| compound | symmetry | case | theory | remark | result |
|---|---|---|---|---|---|
| HfZrO4 (HZO) | Pc, monoclinic | hafnium-site yttrium neighboring an oxygen monovacancy, polar orthorhombic phase, Hf and Zr in alternate (001) planes, charge 0, spin 1/2, on the O site with 2 Hf and 1 Zr at a mean 2.11 Å, about C1 symmetry, nucleus: Zr with 7 O at 2.04 to 2.28 Å, 3.54 Å from the atom with the most spin | PBEsol on HSE06 geometries | - | quadrupole coupling eQVzz/h of ⁹¹Zr 22.3 MHz; net spin on the atom (in its Voronoi cell) 0.008 electrons |
| baddeleyite (zirconia) | - | zirconium-site beryllium, charge -1, spin 1/2, about C1 symmetry, nucleus: Zr with 7 O at 2.03 to 2.29 Å, 4.25 Å from the atom with the most spin | DD-PBE0 on HSE06 geometries | this charge is never the stable one | quadrupole coupling eQVzz/h of ⁹¹Zr 25.1 MHz; net spin on the atom (in its Voronoi cell) 0.009 electrons |
| monoclinic hafnium oxide | P21/c, monoclinic | oxygen-site sulfur neighboring hafnium-site zirconium, charge -1, spin 1/2, on the O site with 3 Hf at a mean 2.08 Å, about C1 symmetry, nucleus: Zr with 6 O at 2.18 to 2.28 Å and 1 S at 2.40 Å, part of the defect and with the most spin | DD-PBE0 on HSE06 geometries | not checked against measurements | quadrupole coupling eQVzz/h of ⁹¹Zr 26.7 MHz |
| zircon (ZrSiO4) | - | zirconium-site lanthanum neighboring zirconium-site lanthanum, charge -1, spin 1/2, about Cs symmetry, nucleus: Zr with 8 O at 2.08 to 2.32 Å, 4.53 Å from the atom with the most spin | PBEsol on HSE06 geometries | - | quadrupole coupling eQVzz/h of ⁹¹Zr -22.7 MHz; net spin on the atom (in its Voronoi cell) -0.003 electrons |
| wurtzite aluminum nitride | - | nitrogen-site oxygen neighboring aluminum-site zirconium, charge 0, spin 1, about Cs symmetry, nucleus: Zr with 4 N at 2.10 to 2.69 Å and 1 O at 2.21 Å, part of the defect and with the most spin | r²SCAN on HSE06 geometries | not checked against measurements; the ground state is unsure | quadrupole coupling eQVzz/h of ⁹¹Zr -13.0 MHz |